Calculated properties

Q: What does r2SCAN+rVV10 give for the reaction NH3(g) → N(surface) + 3/2 H2(g) on initially clean Ge(100)-p(2×2) with buckled dimers after adsorption of 1.6 N atoms per nm² (1.28 nm² slab cell) (remark: this method missed its lab check on metals; a rebuilt layer, which a real surface needn't reach)?
A: The integral reaction energy at this coverage, averaged from zero coverage is 1.19 eV.

Q: What does RPBE//r2SCAN+rVV10 give for the reaction 1/2 S2(g) → S(surface) on initially unpassivated RuAl(110) with sulfur adsorbed to an areal density of 16.0 atoms/nm² (1.00 nm² slab cell) (remark: r2SCAN+rVV10 missed its lab check; a rebuilt layer, which a real surface needn't reach; r2SCAN+rVV10's magnetism here may be an artefact)?
A: The integral reaction energy at this coverage, averaged from zero coverage is -1.46 eV and the incremental reaction energy, averaged from 12.0 per nm² up to this coverage is -0.82 eV.

Task: estimate the HSE06//r2SCAN+rVV10 result for the reaction N(surface) + 3 HCl(g) → 3 Cl(surface) + NH3(g) on rearranged form of bare β-Si3N4(0001), after replacing 2.0 N per nm² by 3 Cl each (1.50 nm² cell) (remark: not checked against measurements; a rebuilt layer, which a real surface needn't reach; its edge-sharing tetrahedra may be unusually reactive).
Answer: integral reaction energy at this coverage, averaged from zero coverage -7.19 eV and incremental reaction energy, averaged from 1.3 per nm² up to this coverage -7.58 eV

Task: estimate the RPBE//r2SCAN+rVV10 result for the reaction Cl(g) → Cl(surface) on Cl/Ru(0001) with 11.9 Cl atoms nm⁻² adsorbed on the originally clean surface (0.76 nm² slab cell) (remark: r2SCAN+rVV10 missed its lab check).
Answer: integral reaction energy at this coverage, averaged from zero coverage -2.48 eV